{"compound": "lanthanum iridium copper silicide (LaIrCuSi2)", "space_group": "No. 119", "method": "r2SCAN", "volume per atom [Å3/atom]": 17}
{"compound": "yttrium gallium arsenide (Y2GaAs)", "space_group": "No. 63", "method": "r2SCAN", "volume per atom [Å3/atom]": 25}
{"compound": "Mg-Mn-Pd compound Mg4MnPd15", "space_group": "No. 123", "method": "r2SCAN", "volume per atom [Å3/atom]": 15}
{"compound": "hafnium zirconium gold nitride (HfZr2AuN)", "space_group": "No. 123", "method": "r2SCAN", "volume per atom [Å3/atom]": 17}
{"compound": "Cu4I2BrCl", "space_group": "No. 121", "method": "r2SCAN", "volume per atom [Å3/atom]": 24}
{"compound": "C10H13ClN2O4S", "space_group": "No. 12", "method": "r2SCAN+rVV10", "volume per atom [Å3/atom]": 10}
{"compound": "BaAsH", "space_group": "P21/m", "method": "r2SCAN+rVV10", "volume per atom [Å3/atom]": 26}
{"compound": "strontium platinum americium oxide (Sr2PtAmO6)", "space_group": "No. 14", "method": "r2SCAN", "volume per atom [Å3/atom]": 14}